First-principles data

At the r²SCAN level, the Mössbauer signal from 197Au nuclei in tetragonal Sr₂IrAuC (P4/mmm) shows a quadrupole splitting (Au) of -0.07 mm/s.

According to r²SCAN, the 197Au Mössbauer spectrum of La4FeAu (C2/c) has a quadrupole splitting (Au) of -1.47 mm/s, a field gradient Vzz (Au) of -12.2 ×10²¹ V/m² and a field gradient's asymmetry (Au) of 0.92.

According to r²SCAN, the Mössbauer signal from 193Ir nuclei in hexagonal SrIrAl₉ (P6₃/mmc) has a quadrupole splitting (Ir) of -0.72 mm/s, a field gradient Vzz (Ir) of -4.70 ×10²¹ V/m² and a field gradient's asymmetry (Ir) of 0.00.

At the r²SCAN level, the Mössbauer signal from 197Au nuclei in monoclinic Ba₅Au₂ (C2/c) shows a quadrupole splitting (Au) of 1.92 mm/s, a field gradient Vzz (Au) of 16.8 ×10²¹ V/m² and a field gradient's asymmetry (Au) of 0.68.

At the r²SCAN level, the Mössbauer signal from 193Ir nuclei in hexagonal Zr₃IrPt₂Al₃ (P6̄2m) shows a quadrupole splitting (Ir) of -2.10 mm/s, a field gradient Vzz (Ir) of -13.6 ×10²¹ V/m² and a field gradient's asymmetry (Ir) of 0.00.

According to r²SCAN, the 197Au Mössbauer spectrum of Pd2PtCu2Au2 (C2/m) has a quadrupole splitting (Au) of -0.59 mm/s, a field gradient Vzz (Au) of -5.18 ×10²¹ V/m² and a field gradient's asymmetry (Au) of 0.67.

According to r2SCAN+rVV10, the 197Au Mössbauer spectrum of K5AuO2Br2 (Pbam) has a quadrupole splitting (Au) of -6.19 mm/s, a field gradient Vzz (Au) of -58.3 ×10²¹ V/m² and a field gradient's asymmetry (Au) of 0.08.

According to r2SCAN+rVV10, the Mössbauer signal from 197Au nuclei in monoclinic Rb₂CuAuI₆ (C2/m) has a quadrupole splitting (Au) of 0.80 mm/s, a field gradient Vzz (Au) of 7.58 ×10²¹ V/m² and a field gradient's asymmetry (Au) of 0.08.

According to r²SCAN, the Mössbauer signal from 197Au nuclei in monoclinic TlNiAu₂O₆ (C2/c) has a quadrupole splitting (Au) of 1.22 mm/s, a field gradient Vzz (Au) of 11.4 ×10²¹ V/m² and a field gradient's asymmetry (Au) of 0.24.

According to r²SCAN, the Mössbauer signal from 193Ir nuclei in tetragonal Ta₂Ir₂In (P4/mbm) has a quadrupole splitting (Ir) of -2.13 mm/s, a field gradient Vzz (Ir) of -12.9 ×10²¹ V/m² and a field gradient's asymmetry (Ir) of 0.67.

At the r²SCAN level, the Mössbauer signal from 193Ir nuclei in monoclinic Ru₂Ir (C2/m) shows a quadrupole splitting (Ir) of -0.19 mm/s, a field gradient Vzz (Ir) of -1.22 ×10²¹ V/m² and a field gradient's asymmetry (Ir) of 0.13.

At the r²SCAN level, the Mössbauer signal from 197Au nuclei in tetragonal CrMnCuAu (I4̄m2) shows a quadrupole splitting (Au) of -0.36 mm/s, a field gradient Vzz (Au) of -3.40 ×10²¹ V/m² and a field gradient's asymmetry (Au) of 0.00.

At the r²SCAN level, the Mössbauer signal from 197Au nuclei in orthorhombic Cu₁₄AuZn (Amm2) shows a quadrupole splitting (Au) of -0.61 mm/s, a field gradient Vzz (Au) of -5.58 ×10²¹ V/m² and a field gradient's asymmetry (Au) of 0.44.

According to r²SCAN, the Mössbauer signal from 193Ir nuclei in tetragonal Ir₂ZnGe (P4/mmm) has a quadrupole splitting (Ir) of -1.83 mm/s, a field gradient Vzz (Ir) of -11.8 ×10²¹ V/m² and a field gradient's asymmetry (Ir) of 0.13.

At the r²SCAN level, the Mössbauer signal from 193Ir nuclei in monoclinic Na₃Cd₂IrO₆ (C2/m) shows a quadrupole splitting (Ir) of 2.25 mm/s, a field gradient Vzz (Ir) of 14.6 ×10²¹ V/m² and a field gradient's asymmetry (Ir) of 0.06.

At the r²SCAN level, the Mössbauer signal from 193Ir nuclei in monoclinic Li₃IrF₇ (Cm) shows a quadrupole splitting (Ir) of -6.86 mm/s, a field gradient Vzz (Ir) of -44.3 ×10²¹ V/m² and a field gradient's asymmetry (Ir) of 0.18.

At the r²SCAN level, the 193Ir Mössbauer spectrum of Zr3Co2Ir (Cmmm) shows a quadrupole splitting (Ir) of 2.44 mm/s, a field gradient Vzz (Ir) of 15.6 ×10²¹ V/m² and a field gradient's asymmetry (Ir) of 0.29.

At the r²SCAN level, the 197Au Mössbauer spectrum of NdAuAs2 (Pnma) shows a quadrupole splitting (Au) of 1.19 mm/s, a field gradient Vzz (Au) of 11.2 ×10²¹ V/m² and a field gradient's asymmetry (Au) of 0.00.

According to r²SCAN, the 197Au Mössbauer spectrum of Pd8AuBi2 (Imm2) has a quadrupole splitting (Au) of -0.88 mm/s, a field gradient Vzz (Au) of -7.53 ×10²¹ V/m² and a field gradient's asymmetry (Au) of 0.81.

At the r²SCAN level, the Mössbauer signal from 197Au nuclei in hexagonal DyAuSn (P6₃mc) shows a quadrupole splitting (Au) of 0.36 mm/s, a field gradient Vzz (Au) of 3.38 ×10²¹ V/m² and a field gradient's asymmetry (Au) of 0.00.

According to r2SCAN+rVV10, the Mössbauer signal from 197Au nuclei in orthorhombic Cs₃AuS (Pnma) has a quadrupole splitting (Au) of 0.42 mm/s, a field gradient Vzz (Au) of 3.72 ×10²¹ V/m² and a field gradient's asymmetry (Au) of 0.68.

According to r²SCAN, the Mössbauer signal from 193Ir nuclei in triclinic AgIrO₄ (P1̄) has a quadrupole splitting (Ir) of 1.26 mm/s, a field gradient Vzz (Ir) of 7.08 ×10²¹ V/m² and a field gradient's asymmetry (Ir) of 0.99.

At the r²SCAN level, the 197Au Mössbauer spectrum of BaYAuS3 (Cmcm) shows a quadrupole splitting (Au) of -1.62 mm/s, a field gradient Vzz (Au) of -14.0 ×10²¹ V/m² and a field gradient's asymmetry (Au) of 0.76.

According to r2SCAN+rVV10, the Mössbauer signal from 193Ir nuclei in trigonal BaLaIr (P3̄m1) has a quadrupole splitting (Ir) of -2.50 mm/s, a field gradient Vzz (Ir) of -16.2 ×10²¹ V/m² and a field gradient's asymmetry (Ir) of 0.00.

According to r²SCAN, the Mössbauer signal from 193Ir nuclei in orthorhombic Sr₃IrZn (Pmmn) has a quadrupole splitting (Ir) of 1.72 mm/s, a field gradient Vzz (Ir) of 11.1 ×10²¹ V/m² and a field gradient's asymmetry (Ir) of 0.07.

At the r²SCAN level, the Mössbauer signal from 197Au nuclei in orthorhombic Y₂NiAu (Amm2) shows a quadrupole splitting (Au) of -2.66 mm/s, a field gradient Vzz (Au) of -23.6 ×10²¹ V/m² and a field gradient's asymmetry (Au) of 0.61.

According to r²SCAN, the Mössbauer signal from 193Ir nuclei in monoclinic Yb₂RhIrO₆ (C2/m) has a quadrupole splitting (Ir) of -2.53 mm/s, a field gradient Vzz (Ir) of -16.4 ×10²¹ V/m² and a field gradient's asymmetry (Ir) of 0.04.

According to r²SCAN, the Mössbauer signal from 197Au nuclei in hexagonal Nb₄AuC₂As (P6̄m2) has a quadrupole splitting (Au) of -3.47 mm/s, a field gradient Vzz (Au) of -32.7 ×10²¹ V/m² and a field gradient's asymmetry (Au) of 0.00.

According to r²SCAN, the Mössbauer signal from 193Ir nuclei in tetragonal HfCo₂Ir (P4/mmm) has a quadrupole splitting (Ir) of -3.82 mm/s, a field gradient Vzz (Ir) of -24.7 ×10²¹ V/m² and a field gradient's asymmetry (Ir) of 0.00.

According to r2SCAN+rVV10, the Mössbauer signal from 193Ir nuclei in monoclinic NiIrTe₄ (P2/m) has a quadrupole splitting (Ir) of 1.48 mm/s, a field gradient Vzz (Ir) of 9.08 ×10²¹ V/m² and a field gradient's asymmetry (Ir) of 0.60.

According to r²SCAN, the Mössbauer signal from 197Au nuclei in tetragonal LaPdAuGa₂ (P4/nmm) has a quadrupole splitting (Au) of 0.28 mm/s, a field gradient Vzz (Au) of 2.61 ×10²¹ V/m² and a field gradient's asymmetry (Au) of 0.00.

According to r2SCAN+rVV10, the 193Ir Mössbauer spectrum of La8Ir3PTe4 (R-3m) has a quadrupole splitting (Ir) of -1.97 mm/s, a field gradient Vzz (Ir) of -12.7 ×10²¹ V/m² and a field gradient's asymmetry (Ir) of 0.09.